First-principles data

We ran r2SCAN on HSE06 geometries on a substitutional Si impurity at the B site in h-boron nitride (q = 0, S = 1/2, nearly C_3v, lattice parameters fixed at experimental values) and found that its net spin on all the B atoms is 0.10 electrons, its net spin on all the N atoms is 0.32 electrons and its net spin on all the Si atoms is 0.58 electrons.